DFT results

Task: estimate the r²SCAN result for monoclinic Cs<sub>2</sub>CuNbTe<sub>4</sub> in C2.
Answer: crystal density 4.75 g cm⁻³, formation energy with respect to competing phases -1 meV per atom and cohesion energy 3.44 eV/atom

Task: estimate the r²SCAN result for tetragonal Fe<sub>15</sub>Co<sub>12</sub>Cu<sub>2</sub>Ga<sub>3</sub> in P-4m2.
Answer: crystal density 8.35 g cm⁻³, formation energy with respect to competing phases 33 meV per atom, cohesion energy 4.64 eV/atom and DOS(E<sub>F</sub>) 0.40 per eV per atom